Computed values

Ba3CrN3 [P63/m], (0001) surface, 8.1 Å film by r²SCAN => DOS within ~0.2 eV of EF 0.310 states/eV per atom
MgCu₂SiSe₄ [No. 31], Ge_Si center, 1 out of 4 by PBEsol => energy of substitution 0.46 eV
BaIr₄In₆ [No. 121] by PET-MAD-S 1.6 (machine-learned potential) => G_VRH 44.54 GPa, Young's modulus E in the Hill approximation 116.8 GPa, C11 162.8 GPa, C12 62.71 GPa, C13 79.67 GPa, C33 161.7 GPa
Cr₂CoC (0 1 0) [No. 62], t_film = 9.7 Å by PBEsol => DOS within ~0.2 eV of EF 1.040 states/eV per atom, spin polarization around the Fermi energy 18.69 %, largest on-site spin moment 1.577 Bohr magnetons
Ti2CoNi2Si10 [R-3m], neutral Si vacancy (next to 1 Co, 3 Ni and 6 Si), 45-atom cell, from the pure elements by PBEsol => ΔEf 1.84 eV
RbCl2F [Cm], (010) surface, 6.9 Å film by HSE06 => calculated band gap 4.23 eV
Sc₈Si₄Te₃Se [No. 166] by PET-OMat-S (machine-learned potential) => C44 53.22 GPa, frequency of the highest optical mode at Γ in the computed cell 319.3 1/cm, ΔE_mix vs. R3̄m Sc₂SiTe and R3̄m Sc₂SiSe 11.75 meV/atom, ν (Hill average) 0.263, polycrystalline longitudinal elastic wave velocity vl 5.282 km s⁻¹, isotropic aggregate VS 2.995 km s⁻¹
Li₃MoO₃F₃ [No. 146] by CHGNet 0.3.0 (machine-learned potential) => G_VRH 20.37 GPa, Young's modulus E in the Hill approximation 53.47 GPa, C11 85.34 GPa, C12 34.77 GPa, C13 25.95 GPa, C33 84.29 GPa
InGa₄AlSb₆ [No. 6], Ge_Al center, 1 out of 4 by HSE06 => calculated largest gap near EF 0.480 eV, calculated gap between the highest occupied and lowest unoccupied levels 0.000 eV
LaAg₂Al₂ [No. 139] by PBEsol => DOS within ~0.4 eV of EF 0.644 states/eV per atom
beta-yttrium disilicate, Mo_Y center, 1 out of 6 by PBEsol (remark: doubtful: two programs disagree under PBEsol) => largest on-site spin moment 1.889 Bohr magnetons
MgV₂Cl₆ [No. 12], two-dimensional crystal, 1-layer by SCAN+rVV10 (remark: not the ground state; doubtful: it includes the strain energy of another functional's geometry) => enthalpy of formation -1.87 eV per atom